Calculations on monoclinic Pt₆Ge₅ [P2₁/m] with r2SCAN yield a Pt 5d PDOS at EF (states/eV/Pt atom) of 0.13, a Ge 4s PDOS at EF (states/eV/Ge atom) of 0.038 and a Ge 4p PDOS at EF (states/eV/Ge atom) of 0.17.

Calculations on ZrOsGe [P-62m] with r2SCAN yield a Zr 4d PDOS at EF (states/eV/Zr atom) of 0.50, an Os 5d PDOS at EF (states/eV/Os atom) of 0.55, a Ge 4s PDOS at EF (states/eV/Ge atom) of 0.018 and a Ge 4p PDOS at EF (states/eV/Ge atom) of 0.18.

With r2SCAN, we obtain for Sc2Ti2Sn2O [I4/mmm] a Sc 3d PDOS at EF (states/eV/Sc atom) of 0.86, a Ti 3d PDOS at EF (states/eV/Ti atom) of 0.72, a Sn 5s PDOS at EF (states/eV/Sn atom) of 0.007, a Sn 5p PDOS at EF (states/eV/Sn atom) of 0.23 and an O 2p PDOS at EF (states/eV/O atom) of 0.063.

Calculations on monoclinic Sc₆BiP₂Te₃ [C2/m] with r2SCAN yield a Sc 3d PDOS at EF (states/eV/Sc atom) of 0.59, a Bi 6s PDOS at EF (states/eV/Bi atom) of 0.004, a Bi 6p PDOS at EF (states/eV/Bi atom) of 0.077, a P 3p PDOS at EF (states/eV/P atom) of 0.026, a Te 5s PDOS at EF (states/eV/Te atom) of 0.002 and a Te 5p PDOS at EF (states/eV/Te atom) of 0.053.

With r2SCAN, we obtain for Cu3AuZn2 [C2/c] a Cu 3d PDOS at EF (states/eV/Cu atom) of 0.11, an Au 5d PDOS at EF (states/eV/Au atom) of 0.081 and a Zn 3d PDOS at EF (states/eV/Zn atom) of 0.007.

Calculations on orthorhombic Ag₃Au₂Zn₂ [Immm] with r2SCAN yield an Ag 4d PDOS at EF (states/eV/Ag atom) of 0.042, an Au 5d PDOS at EF (states/eV/Au atom) of 0.092 and a Zn 3d PDOS at EF (states/eV/Zn atom) of 0.005.

Calculations on orthorhombic YAgIn [Pnma] with r2SCAN yield an Y 4d PDOS at EF (states/eV/Y atom) of 0.71, an Ag 4d PDOS at EF (states/eV/Ag atom) of 0.064, an In 5s PDOS at EF (states/eV/In atom) of 0.017 and an In 5p PDOS at EF (states/eV/In atom) of 0.46.

Calculations on orthorhombic Ta₅Al₂Sn [Fmmm] with r2SCAN yield a Ta 5d PDOS at EF (states/eV/Ta atom) of 0.87, an Al 3p PDOS at EF (states/eV/Al atom) of 0.18, a Sn 5s PDOS at EF (states/eV/Sn atom) of 0.024 and a Sn 5p PDOS at EF (states/eV/Sn atom) of 0.13.

With r2SCAN, we obtain for monoclinic MgHfNb₂N₄ [P2/m] a Hf 5d PDOS at EF (states/eV/Hf atom) of 0.19, a Nb 4d PDOS at EF (states/eV/Nb atom) of 0.95 and a N 2p PDOS at EF (states/eV/N atom) of 0.14.

Calculations on Sc2TiPtN [P4/mmm] with r2SCAN yield a Sc 3d PDOS at EF (states/eV/Sc atom) of 0.44, a Ti 3d PDOS at EF (states/eV/Ti atom) of 0.88, a Pt 5d PDOS at EF (states/eV/Pt atom) of 0.23 and a N 2p PDOS at EF (states/eV/N atom) of 0.042.

Calculations on TbPtIn [P-62m] with r2SCAN yield a Tb 5d PDOS at EF (states/eV/Tb atom) of 1.04, a Pt 5d PDOS at EF (states/eV/Pt atom) of 0.25, an In 5s PDOS at EF (states/eV/In atom) of 0.030 and an In 5p PDOS at EF (states/eV/In atom) of 0.87.

With r2SCAN, we obtain for rhombohedral Ni₆ZnP [R-3m] a Ni 3d PDOS at EF (states/eV/Ni atom) of 0.83, a Zn 3d PDOS at EF (states/eV/Zn atom) of 0.010 and a P 3p PDOS at EF (states/eV/P atom) of 0.29.

With r2SCAN, we obtain for Sr2Pt4AlSi3 [P-4m2] a Sr 4d PDOS at EF (states/eV/Sr atom) of 0.52, a Pt 5d PDOS at EF (states/eV/Pt atom) of 0.34, an Al 3p PDOS at EF (states/eV/Al atom) of 0.49 and a Si 3p PDOS at EF (states/eV/Si atom) of 0.50.

Calculations on orthorhombic HfTi₄N₆ [Cmcm] with r2SCAN yield a Hf 5d PDOS at EF (states/eV/Hf atom) of 0.13, a Ti 3d PDOS at EF (states/eV/Ti atom) of 0.71 and a N 2p PDOS at EF (states/eV/N atom) of 0.10.

With r2SCAN, we obtain for tetragonal Cu₄ScSe₄ [I-42m] a Cu 3d PDOS at EF (states/eV/Cu atom) of 0.52, a Sc 3d PDOS at EF (states/eV/Sc atom) of 0.39 and a Se 4p PDOS at EF (states/eV/Se atom) of 0.56.

With r2SCAN, we obtain for ZrFeAl [Amm2] a Zr 4d PDOS at EF (states/eV/Zr atom) of 0.89, a Fe 3d PDOS at EF (states/eV/Fe atom) of 0.60 and an Al 3p PDOS at EF (states/eV/Al atom) of 0.22.

Calculations on orthorhombic La₃Fe₈B₆ [Fmmm] with r2SCAN yield a La 5d PDOS at EF (states/eV/La atom) of 0.37, a La 4f PDOS at EF (states/eV/La atom) of 0.045, a Fe 3d PDOS at EF (states/eV/Fe atom) of 0.37 and a B 2p PDOS at EF (states/eV/B atom) of 0.088.

With r2SCAN, we obtain for orthorhombic Zr₅Ga₂Bi₂ [Cmce] a Zr 4d PDOS at EF (states/eV/Zr atom) of 1.08, a Ga 4s PDOS at EF (states/eV/Ga atom) of 0.008, a Ga 4p PDOS at EF (states/eV/Ga atom) of 0.11, a Bi 6s PDOS at EF (states/eV/Bi atom) of 0.013 and a Bi 6p PDOS at EF (states/eV/Bi atom) of 0.14.

Calculations on Co2Ni5Cu [Immm] with r2SCAN yield a Co 3d PDOS at EF (states/eV/Co atom) of 0.80, a Ni 3d PDOS at EF (states/eV/Ni atom) of 0.87 and a Cu 3d PDOS at EF (states/eV/Cu atom) of 0.19.

With r2SCAN, we obtain for tetragonal CaNiRhGa₂ [I-4m2] a Ca 3d PDOS at EF (states/eV/Ca atom) of 0.33, a Ni 3d PDOS at EF (states/eV/Ni atom) of 0.29, a Rh 4d PDOS at EF (states/eV/Rh atom) of 0.38, a Ga 4s PDOS at EF (states/eV/Ga atom) of 0.056 and a Ga 4p PDOS at EF (states/eV/Ga atom) of 0.37.

Calculations on Mo4Mn [I4/m] with r2SCAN yield a Mo 4d PDOS at EF (states/eV/Mo atom) of 0.63 and a Mn 3d PDOS at EF (states/eV/Mn atom) of 0.54.

Calculations on orthorhombic RhPt₆Ga [Fmmm] with r2SCAN yield a Rh 4d PDOS at EF (states/eV/Rh atom) of 1.98, a Pt 5d PDOS at EF (states/eV/Pt atom) of 1.08, a Ga 4s PDOS at EF (states/eV/Ga atom) of 0.090 and a Ga 4p PDOS at EF (states/eV/Ga atom) of 0.12.

With r2SCAN+U, we obtain for Rb3Mn4F12 [Im-3m] a Mn 3d PDOS at EF (states/eV/Mn atom) of 0.45 and a F 2p PDOS at EF (states/eV/F atom) of 0.092.

Calculations on tetragonal V₅Cr₄Co [P4/mmm] with r2SCAN yield a V 3d PDOS at EF (states/eV/V atom) of 0.89, a Cr 3d PDOS at EF (states/eV/Cr atom) of 0.53 and a Co 3d PDOS at EF (states/eV/Co atom) of 0.36.